DFT results

HSE06 on r²SCAN geometries run on amorphous mixed oxide of indium, gallium and zinc in the atomic proportions 1:1:4, Zn atom (bonded to 4 O and 1 H; to 4 O without the defect; 1.73 Å from the defect) at interstitial H (charge -1; as H on metal; nearest metals Zn at 1.6 Å, Zn at 1.7 Å, Zn at 2.9 Å, Ga at 3.2 Å and In at 3.5 Å) (remark: such values missed their lab check; a learned potential made the glass; usually not the lowest form at this charge; includes a lasting rearrangement of the glass) finished: quadrupole coupling C_Q of ⁶⁷Zn = 11.0 MHz
LAK + Boltzmann transport with a constant mean free path run on HfRhSn (P-62m), r2SCAN structure (remark: the same calculation in r2SCAN missed its lab check; so anisotropic that a polycrystal's value can lie far from the mean; numerically unsure, as it hardly conducts in one direction) finished: ordinary weak-field Hall coefficient at 295 K (negative if electron-like) (field along a) = 3.12 ×10⁻¹⁰ m³/C, ordinary weak-field Hall coefficient at 295 K (negative if electron-like) (field along c) = -166 ×10⁻¹⁰ m³/C, ordinary weak-field Hall coefficient at 295 K (negative if electron-like) (averaged over directions) = -53.4 ×10⁻¹⁰ m³/C
scalar-relativistic r²SCAN run on an isolated pair of neutral Cd and Au atoms, lowest electronic state found, classical scattering by the repulsive part of the potential, Au striking Cd at rest, by laboratory energy (remark: not checked against measurements) finished: nuclear stopping cross section (at 275 eV) = 728 eV Å², nuclear stopping cross section (at 826 eV) = 1430 eV Å², nuclear stopping cross section (at 2752 eV) = 2730 eV Å², nuclear stopping cross section (at 8256 eV) = 4620 eV Å²
r²SCAN run on ZnInGaO4 (R3m, #160), substitutional potassium impurity at the gallium site finished: Bader charge of the K atom (defect charge -2) = 0.77 e
RPBE ΔSCF on r²SCAN+rVV10 geometries run on Ir(111)-(2×2) with 0.25 ML of O in fcc sites, surface O atom (bonded to Ir, and to C and Al of the adsorbate; 0.9 Å above the adsorbate-free surface's top heavy atom) beside reacted AlHMe2 (split into CH3Al (on Ir and O), H (on Ir) and CH3 (on O)), coverage 0.98 per nm² (remark: its lab check passed, but had no case like this; other products may be lower) finished: core-level O 1s binding energy (from the Fermi level, calibrated to one measured line) = 531.17 eV
r²SCAN run on WSi2 (I4/mmm, #139), vacancy-assisted lanthanum migration, on Si's site, paired with a vacancy of Si, rich limits set by the pure elements or spontaneous vacancies, ignoring other compounds (remark: this method missed its lab check; may not be converged with the cell's size; an upper bound; diffusion in real samples may be far faster) finished: activation energy of diffusion with equilibrium vacancies (W-rich) = 1.07 eV, activation energy of diffusion with equilibrium vacancies (Si-rich) = 1.53 eV
r²SCAN run on TiSi (Pnma) (remark: not checked against measurements) finished: bulk ballistic conductance per area at 300 K (along [010]) = 0.251 ×10¹⁵ S/m²
r²SCAN + transition-state theory with a kT/h prefactor run on a regular Si-N bond near the interface of nitrided SiO2 on 4H-SiC(11-20), 0.8 Å into the 4H-SiC from interface 1, total charge 0, reaction: among the atoms of Si-N + HF, a step that breaks F-H and forms Si-F and N-H (remark: one path at one site in one model; a more direct path may be much lower; not checked against measurements) finished: log10 of the zero-point-corrected forward rate per second (at 125 °C) = -5.4, log10 of the zero-point-corrected forward rate per second (at 400 °C) = 2.3, log10 of the zero-point-corrected reverse rate per second (at 125 °C) = 0.8, log10 of the zero-point-corrected reverse rate per second (at 400 °C) = 6.0
r²SCAN+rVV10 run on Ti(OMe)4 adsorbed on fluorinated monoclinic HfO2(-111), with 18.3 F per nm², coverage 0.76 per nm², intact (remark: the surface is metastable, as it has a lower form; a bond of the surface opens) finished: shortest bond from adsorbate O to surface Hf = 2.12 Å, shortest bond from adsorbate Ti to surface F = 2.09 Å, largest change in Ti-O bond length on adsorption = 0.242 Å, largest change in C-O bond length on adsorption = 0.050 Å
r²SCAN on r²SCAN+rVV10 geometries run on a free-standing (111) film of 2 cation layers cut from polar orthorhombic (Pca21) Hf0.5Zr0.5O2, polar axis c, Hf and Zr in alternate planes, with 4 × (O replaced by 2 F) on each face per 45 Å² cell (remark: not checked against measurements; includes the effect of the field from its faces' net charge; it may have no barrier to the lower form; only metastable) finished: excess energy per surface area (mean of both faces, relative to the crystal and free HF and H2O at 0 K) = -0.899 J/m², energy relative to the bulk monoclinic (P21/c) phase and free HF and H2O at 0 K = -581.8 meV per cation, energy change from the bare film (per O replaced by 2 F, taking up HF and giving off H2O, negative if favorable) = -1.557 eV
rev-vdW-DF2 run on α-cristobalite SiO2(101) with 4.9 single silanols per nm², band of the Si-O stretch of OH bonded to Si (mixed with the bend of OH bonded to Si; motion of the slab's own bonds; 4 modes per cell) at the reacting site before the step O-H* + InMe3 → O-InMe2* + CH4, 1.6 nm² cell finished: mean length of the stretching bonds = 1.644 Å
scalar-relativistic PBE0 run on isolated neutral Ge–Ta atom pair, lowest electronic state found, spin-unrestricted (remark: unlike r2SCAN's) finished: net number of unpaired spins (2 Å apart) = 1
ωB97M-V with measured sublimation enthalpies run on deposition of solid Mo from gaseous Mo(PF3)6 and HCOOH by Mo(PF3)6 + 18 HCOOH → Mo + 18 CO2 + 6 PH3 + 18 HF, with all other species gaseous (remark: this method missed its lab check) finished: reaction enthalpy at 298 K = 9.90 eV
RPBE//r²SCAN+rVV10 run on Si(100)-(2×1), with one F on each dimer atom, etch step F2(g) → F (on a further Si and a further Si) + F (on the site's neighbour Si), with the surface's Si-Si parted (the first reaction of F2 near the Si-Si dimer bond of (*O)2(*SiF)SiF; O inserted in two of its back bonds), 1.18 nm² cell (remark: r2SCAN+rVV10 missed its lab check on barriers; another bond may react more easily) finished: activation barrier (from the adsorbed state) = 0.13 eV, transition-state energy (relative to the separated reactants) = 0.28 eV, reverse barrier = 5.88 eV, overall barrier (largest rise from any state to a later one) = 0.28 eV
transition-state theory on RPBE//r²SCAN+rVV10 run on β-Si3N4(0001) bearing 6.0 NH2 groups and 6.0 NH groups per nm², reaction N-SiH3* + NH3 → N-SiH2(NH2)* + H2 (co-reactant's ligand exchange; following N-H* + SiH3(NiPr2) → N-SiH3* + HNiPr2; the grafted Si is bonded to one NH of the surface), 1.50 nm² cell (remark: r2SCAN+rVV10 missed its lab check on barriers) finished: log10 of the rate of crossing the barrier in s⁻¹ (from the gas at 1 Torr, per free site, 100 °C) = -21.4, log10 of the rate of crossing the barrier in s⁻¹ (from the gas at 1 Torr, per free site, 200 °C) = -16.8, log10 of the rate of crossing the barrier in s⁻¹ (from the gas at 1 Torr, per free site, 300 °C) = -13.8, log10 of the rate of crossing the barrier in s⁻¹ (from the gas at 1 Torr, per free site, 400 °C) = -11.7
r²SCAN run on In2O3 (Ia-3) doped with scandium to 9.5×10²⁰ cm⁻³ (3.12% of the indium sites), periodic array of neutral dopants, site beside 6 O, at the undoped r2SCAN lattice, site symmetry 2, no spin-orbit coupling (remark: not checked against measurements; another form is close in energy, and other methods may prefer it) finished: dopant scattering potential for electrons (rms matrix element times cell volume, between states 0.62 Å⁻¹ apart and 1.21 eV from the band edge) = 51 eV Å³
harmonic transition-state theory on r²SCAN+rVV10//rev-vdW-DF2 run on reaction Ru(acac)* → Ru* + acac* on Ru(10-15), acac: acetylacetonate (remark: the same calculation in rev-vdW-DF2 missed its lab check on barriers) finished: log10 of the forward rate constant in s⁻¹ (200 °C) = 6.1, log10 of the forward rate constant in s⁻¹ (300 °C) = 7.2, log10 of the forward rate constant in s⁻¹ (400 °C) = 8.0, log10 of the backward rate constant in s⁻¹ (300 °C, per site at unit coverages) = 6.6
ωB97M-V//ωB97X-D3(BJ) run on gaseous AsH2(NEtMe), name: (ethylmethylamino)arsine (remark: not checked against measurements) finished: vertical ionization energy = 8.32 eV
PBE0-D3(BJ) run on the gas-phase reaction MoMe6 → MoMe5 + Me finished: Mo-C distance to the leaving ligand in the reactant = 2.170 Å, total Wiberg-Mayer bond order to the leaving ligand = 0.86, relaxed force constant of the bond that breaks = 176 N/m, Bader charge on the leaving ligand in the reactant = -0.27 e, electronic dissociation energy to unrelaxed fragments = 205 kJ/mol
r²SCAN run on amorphous ternary oxide containing indium and zinc in a mole ratio of 1 to 1, Zn atom (neighbours O at 1.96, 2.02 and 2.04 Å; nearest metal Zn at 2.78 Å; 1.72 Å from the defect) with the most spin in its sphere at an O vacancy (charge +1; the missing O was bonded to 1 In and 2 Zn; nearest metals Zn at 1.7 Å, Zn at 1.9 Å, In at 2.4 Å, In at 3.4 Å and Zn at 3.6 Å) (remark: a learned potential made the glass; it may ionize in a larger cell; this form is never the stable one in HSE06) finished: net s spin on the atom (in its PAW sphere) = 0.083 electrons, net p spin on the atom (in its PAW sphere) = 0.065 electrons, net d spin on the atom (in its PAW sphere) = -0.005 electrons
transition-state theory on PBEsol with r²SCAN+rVV10's prefactor run on single Cu adatom at an A-type step on Cu(111) with Mg in every other edge site (remark: the same calculation in r2SCAN+rVV10 missed its lab check on barriers; the adatom is metastable, as it's lower once it enters or rearranges the surface; the added element's arrangement is assumed; only a scale, as the barrier is under 3 kT) finished: rate per path of hopping on the terrace (100 °C) = 1.7e+11 s⁻¹, rate per path of hopping on the terrace (250 °C) = 3.4e+11 s⁻¹, rate per path of hopping on the terrace (400 °C) = 5e+11 s⁻¹
r²SCAN+rVV10 run on clean Rh(111), N atom (in N2; bonded to N) of reacted N2O (split into N2 (on Rh) and O (on Rh)), coverage 1.01 per nm² (remark: other products may be lower) finished: bond length N-N = 1.11 Å, height above the adsorbate-free surface's top heavy atom = 3.2 Å
ωB97M-V//ωB97X-D3(BJ) run on gaseous HfF4(PH3), name: tetrafluoro(phosphine)hafnium finished: change in the cation's energy on relaxing from the neutral's geometry (the cation is in loosely held pieces) = -1.88 eV
r²SCAN with semicore states run on amorphous ternary oxide containing gallium and zinc in a mole ratio of 2 to 1, O atom (bonded to 2 Ga and 2 Zn at 1.83 to 2.19 Å), defect-free, quenched sample 1 (remark: such values missed their lab check; a learned potential made the glass; the sign means little, as η is near 1) finished: quadrupole coupling C_Q of ¹⁷O = 3.68 MHz